DFT results

When HgAlSiAs3 (C222) is calculated with r²SCAN+rVV10, the cell volume per atom is 23 A^3/atom. When ordered Ba0.5Sr0.5Be2N2 (P4/nbm) is calculated with HSE06 hybrid DFT, the calculated E_g^dir is 2.68 eV and the bandgap calculated with spin–orbit coupling (SOC) is 2.66 eV. When Nb3Mo2In2B5 (Cmcm) is calculated with r²SCAN+rVV10, the net magnetic moment μ is 0.0 μB/atom. When Fe3Pt (111) (Pm-3n) is calculated with r2SCAN meta-GGA, the E_vac − E_F is 4.3 eV. When ordered Mg5.75Zn0.25SbAsN2 (Pmm2) is calculated with r2SCAN meta-GGA, the calculated energy gap is 1.2 eV. When Ag4MgCd8In3Se15I (Pm) is calculated with HSEsol, the cell volume per atom is 28 A^3/atom. When LaAg3Se3 (R-3) is calculated with r²SCAN+rVV10, the bulk modulus B is 48 GPa. We ran r2SCAN meta-GGA on Co2NiSn3 (P6/mmm) and found that its cell volume per atom is 17 A^3/atom.